Calculated properties

Compound & Case & Theory & Remark & Association energy (positive = bound) for $\mathrm{N_{O}}^{+5}$ + $\mathrm{Sn_{Hf}}^{0}$ ⇌ ($\mathrm{N_{O}}$-$\mathrm{Sn_{Hf}}$)$^{+5}$ [eV] \\
\hline
m-HfO$_{2}$ & $\mathrm{N_{O}}$–$\mathrm{Sn_{Hf}}$ complex & r2SCAN & the host may rearrange around N_O–Sn_Hf(+5); N_O(+5) may not be converged & -0.06 \\